First-principles data

r2SCAN + SOC run on TlMgVBr6 in C2 finished: μ_orb of V (spins ∥ [0.07 0 1]) = -0.026 Bohr magnetons